At the vdW-DF-C09 level, Sr2ZrHfO6 (Amm2) (started as Cm) (remark: doubtful: it includes the strain energy of another functional's geometry) shows a total energy with respect to the Amm2 structure of -0.01 meV atom⁻¹.
At the SCAN level, Pb$_2$HfTiO$_6$ (P4mm) (remark: doubtful: it includes the strain energy of another functional's geometry) shows a total energy with respect to the Amm2 structure of -8.49 meV atom⁻¹.
At the MACE-MPA-0 (machine-learned potential) level, KBiHf$_2$O$_6$ (Fm$\bar{3}$m) shows a total energy with respect to the Amm2 structure of 140.1 meV atom⁻¹.
At the PBEsol level, KYSn$_2$O$_6$ (Amm2) (initial space group Cm) shows a total energy with respect to the Amm2 structure of 0.00 meV atom⁻¹.
According to r²SCAN, rhombohedral BaTiO$_3$ (R3m) has a total energy with respect to the Amm2 structure of -0.46 meV atom⁻¹.
At the PBEsol level, Sr2ZrTiO6 (P4mm) shows a total energy with respect to the Amm2 structure of 2.97 meV atom⁻¹.
At the PW91 level, SrZrO3 (R3m) (remark: doubtful: it includes the strain energy of another functional's geometry) shows a total energy with respect to the Amm2 structure of 0.26 meV atom⁻¹.
At the PBEsol level, Sr$_2$ZrPbO$_6$ (I4/m) shows a total energy with respect to the Amm2 structure of -67.51 meV atom⁻¹.
At the PBE level, Pb$_2$ZrTiO$_6$ (R3m) (remark: doubtful: it includes the strain energy of another functional's geometry) shows a total energy with respect to the Amm2 structure of -1.05 meV atom⁻¹.
According to PBE, NaLaZr$_2$O$_6$ (Imm2) (remark: doubtful: it includes the strain energy of another functional's geometry) has a total energy with respect to the Amm2 structure of -21.53 meV atom⁻¹.
At the MEAM (force field) level, alpha′-CoFe shows a total energy with respect to the Amm2 structure of -1.84 meV atom⁻¹.
According to LDA, SrTiO3 (P4mm) (remark: doubtful: the cell may not be fully relaxed) has a total energy with respect to the Amm2 structure of 0.15 meV atom⁻¹.
At the r²SCAN level, MoRu (R$\bar{3}$m) (remark: doubtful: it includes the strain energy of another functional's geometry) shows a total energy with respect to the Amm2 structure of -34.24 meV atom⁻¹.
At the rSCAN level, Pb2SSe (R-3m) (remark: doubtful: it includes the strain energy of another functional's geometry) shows a total energy with respect to the Amm2 structure of -39.59 meV atom⁻¹.
According to LDA, K$_2$TaNbO$_6$ (P4/mmm) (remark: doubtful: it includes the strain energy of another functional's geometry) has a total energy with respect to the Amm2 structure of -1.77 meV atom⁻¹.
According to r²SCAN, cubic PbZrO3 (Pm-3m) (remark: doubtful: it includes the strain energy of another functional's geometry) has a total energy with respect to the Amm2 structure of 47.73 meV atom⁻¹.